Crystal; Symmetry; Theory; a-axis hole mass mh,a [m_e]; b-axis hole mass mh,b [m_e]; mh* along c [m_e]
Bi2InTaO7; Imma; r²SCAN; 1.7; 2.5; 12